Simulation summary

Crystal, Space group, Theory, Result
Pd12CuZn3, "P4/mmm, no. 123", DFT (r2SCAN), ΔE_f -0.3 eV atom⁻¹
C8H17B10NO, "P2_1, no. 4", r²SCAN+rVV10, minimum H–O interatomic distance 1.00 Å; minimum C–H interatomic distance 1.08 Å; minimum H–B interatomic distance 1.18 Å; minimum C–N interatomic distance 1.33 Å; distance between nearest carbon atoms 1.39 Å
CoPd2Al2, Cmmm, DFT (r2SCAN), EFG V_zz (Co) -0.13 ×10²¹ V/m²; EFG asymmetry parameter η at the Co site 0.57; absolute value of eQV_zz/h at the cobalt nucleus 1.32 MHz; Co NQR frequency ν_NQR (highest line) 0.274 MHz; EFG V_zz (Pd) -1.41 ×10²¹ V/m²; EFG asymmetry parameter η at the Pd site 0.45
Ca3Zn4In2, "C2/m, no. 12", DFT (r2SCAN), "resistivity × MFP, worst axis 26.5 ×10⁻¹⁶ Ω m²"
RbCrF6, "R-3, no. 148", r²SCAN+U, m_e* (∥ ab) 12 m_e; electron effective mass m_e* along the c direction 16 m_e
CsPu3F9, "Amm2, no. 38", r²SCAN shifted to the HSE06 gap, energy at which direct absorption first reaches 10 per micrometre 1.73 eV; ideal solar cell efficiency for a 0.5 μm thick absorber with direct absorption only 17.3 %
PtAg3Au4, "Immm, no. 71", DFT (r2SCAN), "perceptual lightness L* 85; CIELAB a* (+ red, − green) 0.00; b* (CIELAB color) 9; CIELAB chroma C* 9"
Ag8Te3Se, "P1, no. 1", DFT (r2SCAN), ΔE_f -0.1 eV atom⁻¹
Y2Ni3Zn, "Fmmm, no. 69", DFT (r2SCAN), EFG V_zz (Zn) 7.72 ×10²¹ V/m²; EFG asymmetry parameter η at the Zn site 0.04; absolute value of eQV_zz/h at the zinc nucleus 22.8 MHz; Zn NQR frequency ν_NQR (highest line) 6.83 MHz
Ta4NbCr, "P4/mmm, no. 123", DFT (r2SCAN), μ_0M_s 0.081 T; P(E_F) -18 %
Ti5Co4Al, "P4/mmm, no. 123", DFT (r2SCAN), ΔE_f -0.4 eV atom⁻¹
LaSiF7, "P2_1/c, no. 14", DFT (r2SCAN), energy distance from the lowest conduction band to the next 0.00 eV; effective mass of a hole (m*_h) 13 m_e; m_h* (DOS) 17 m_e; effective DOS N_v (T = 300 K) 1.8e+21 cm^-3; energy offset between the first and second valence bands 0.00 eV